Calculated properties

Q: What does OFR2 give for Ca2AuAl7 in P-4m2?
A: The formation enthalpy is -0.34 eV atom⁻¹.

Task: estimate the HISS result for Nb2MgO6 in Amm2.
Answer: lowest optical phonon frequency at Γ (imaginary shown as negative) 72.50 cm⁻¹